Calculated properties

Within scalar-relativistic r²SCAN, a pair of neutral Cu and Re atoms in vacuum (lowest-lying state found, measured from the free-atom dissociation limit) (remark: not checked against measurements; lacks spin-orbit coupling, which matters here) is found to have a potential energy of interaction with the atoms 1 Å apart of 149.0 eV, a potential energy of interaction with the atoms 1.1 Å apart of 91.19 eV, a potential energy of interaction with the atoms 1.2 Å apart of 56.38 eV, a potential energy of interaction with the atoms 1.3 Å apart of 34.94 eV, a potential energy of interaction with the atoms 1.4 Å apart of 21.70 eV and a potential energy of interaction with the atoms 1.5 Å apart of 13.34 eV.
An In atom (bonded to 6 O; 3.60 Å from the defect) at interstitial H (charge +1; as a hydroxyl; nearest metals In at 2.3 Å, In at 2.6 Å, In at 2.7 Å, In at 2.7 Å and Ga at 3.0 Å) in a-In–Ga–Zn–O with cation ratio In:Ga:Zn = 2:2:1 was studied in LAK on r²SCAN geometries (remark: such values missed their lab check, which had only other elements; a learned potential made the glass; includes a lasting rearrangement of the glass), where its ¹¹⁵In quadrupole coupling C_Q (eQV_zz/h) equals -192 MHz.
[PtCl4(OH)2]²⁻ in aqueous solution (geometry: octahedral, multiplicity: 1) was studied in ωB97M-V/SMD//B3LYP-D4 with no outer waters, where its minimum Pt–Cl Wiberg bond order equals 0.44, its largest Wiberg index of any bond between platinum and chlorine equals 0.47 and its WBI(Pt–OH) equals 0.49.
An O atom (neighbours Zn at 1.96 Å (which has 3 O), Zn at 2.03 Å (4 O), In at 2.18 Å (6 O), In at 2.37 Å (4 O); 3.49 Å from the defect) at an O vacancy (charge +1; the missing O was bonded to 3 In; nearest metals In at 2.0 Å, In at 2.3 Å, In at 2.4 Å, Ga at 3.3 Å and Ga at 3.7 Å) in low-density a-InGaZnO4 model with ρ = 4.75 g·cm⁻³ was studied in r2SCAN meta-GGA (remark: a learned potential made the glass; this form is never the stable one in HSE06), where its local s spin magnetization inside the PAW sphere equals 0.007 electrons and its np↑ − np↓ within the atomic PAW sphere equals 0.070 electrons.
the gas-phase ligand-exchange reaction ScBr3 + Si2H6 → ScHBr2 + SiH3SiH2Br was studied in collision-limit rate theory on PBE0-D3(BJ)//ωB97X-D3(BJ) (remark: not checked against measurements; no saddle was found, and the real rate may be far lower), where its base-10 logarithm of an upper limit to the limiting high-pressure rate constant k∞ in cm³ molecule⁻¹ s⁻¹ at 100 °C equals -27.3, its base-10 logarithm of an upper limit to the limiting high-pressure rate constant k∞ in cm³ molecule⁻¹ s⁻¹ at 200 °C equals -23.1, its base-10 logarithm of an upper limit to the limiting high-pressure rate constant k∞ in cm³ molecule⁻¹ s⁻¹ at 300 °C equals -20.3 and its base-10 logarithm of an upper limit to the limiting high-pressure rate constant k∞ in cm³ molecule⁻¹ s⁻¹ at 400 °C equals -18.4.
Within r²SCAN with HSE06 band edges, a Cu-on-Ge substitution (Cu_Ge) in ordered Ge0.25Si0.75 (P-4m2, tetragonal) (ordered alloy) (remark: such peaks were too low in GaN; this method missed its lab check on levels) is found to have a luminescence peak if a centre of charge -1 captures a hole radiatively of 0.35 eV.
a free-standing (110) film of 16 cation layers cut from zinc blende (F-43m) GaN (4.5 x 4.5 x 4.5 Å reference cell for hkl, uncovered surfaces) was studied in one-shot HSE06 on r²SCAN+rVV10 orbitals and geometries (remark: not checked against measurements; the k-mesh can miss a band edge), where its mean electron affinity χ of the two faces, referenced to the bulk conduction band minimum equals 3.72 eV.
N at an interstitial site (N_i) in ordered Hf0.5Zr0.5O2 (Pc, monoclinic) (polar orthorhombic phase, Hf and Zr in alternate (001) planes, charge -2, spin 1/2, about C1 symmetry, nucleus: O with 2 Zr at 2.03 to 2.61 Å and 2 Hf at 2.08 to 2.15 Å, 2.55 Å from the atom with the most spin) was studied in PBEsol on HSE06 geometries (remark: this charge is never the stable one; the sign means little, as η is near 1), where its ¹⁷O nuclear quadrupole coupling e²Qq/h equals 0.58 MHz.